First-principles data

TiMo [Pm-3m] by r²SCAN => density of states at the Fermi level 1.858 states/eV per atom, mean Fermi velocity 4.253 10⁵ m/s
SrSc2NbO6 [R32], pressure: 1.5 GPa by BLYP => density of states at the Fermi level 0.569 states/eV per atom
CoAg [Pm-3m] by GGA-PBE => density of states at the Fermi level 1.061 states/eV per atom, mean Fermi velocity 3.152 10⁵ m/s, spin polarisation near the Fermi level -73.95 %, largest spin moment on one atom 1.844 μB, energy relative to the Cmmm structure 64.51 meV/atom
CuBiO2 [P4mm] by PBE+D3(BJ) => density of states at the Fermi level 0.181 states/eV per atom, mean Fermi velocity 5.311 10⁵ m/s, shear modulus (Hill average) 20.83 GPa, Young's modulus (Hill average) 56.77 GPa, elastic constant C11 136.7 GPa, elastic constant C12 100.5 GPa
WReO6, 2D sheet by GGA-PBE => density of states at the Fermi level 0.231 states/eV per atom
hexagonal silver oxide [P-3m1], +2% [11-20] uniaxial strain by PBE+D4 => density of states at the Fermi level 0.662 states/eV per atom, mean Fermi velocity 3.697 10⁵ m/s, energy relative to the unstrained cell 0.753 meV/atom, uniaxial stress, positive in tension 0.887 GPa
TiSSe [P-3m1], on the lattice of MoSSe by LDA => density of states at the Fermi level 0.449 states/eV per atom
PtNi4Zn5 [C2/m], +3% [100] uniaxial strain, lateral dimensions fixed by GGA-PBE (remark: doubtful) => density of states at the Fermi level 0.282 states/eV per atom
VTaWC3 [P3m1] by GGA-PBE => density of states at the Fermi level 0.475 states/eV per atom
MnS [P63/mmc] by LDA (remark: not the ground state) => density of states at the Fermi level 0.570 states/eV per atom, spin polarisation near the Fermi level -19.82 %, largest spin moment on one atom 1.731 μB [experimental value: MnS (α, Fm-3m): ordered moment 5 μB (for Mn, low temperature, neutron diffraction)]
L12 PdCu3 by r2SCAN+SOC (remark: doubtful) => density of states at the Fermi level 0.407 states/eV per atom, mean Fermi velocity 6.754 10⁵ m/s
TiMoAl6 [P4/mmm], -1% [001] uniaxial strain by LDA => density of states at the Fermi level 0.365 states/eV per atom, uniaxial stress, positive in tension -2.726 GPa
PtCo3GeSi3 [Pm], (001) in-plane biaxial strain of -1.2% by r²SCAN => density of states at the Fermi level 0.227 states/eV per atom, energy relative to the unstrained cell 4.236 meV/atom, mean in-plane stress, positive in tension -4.366 GPa
FePdAgIn [F-43m] by GGA-PBE => density of states at the Fermi level 0.629 states/eV per atom, mean Fermi velocity 4.372 10⁵ m/s, spin polarisation near the Fermi level -48.24 %, largest spin moment on one atom 3.005 μB
RuNiAl2 [P4/mmm] by LDA => density of states at the Fermi level 0.339 states/eV per atom, mean Fermi velocity 5.500 10⁵ m/s
Zr3C [R-3c] by LDA => density of states at the Fermi level 0.892 states/eV per atom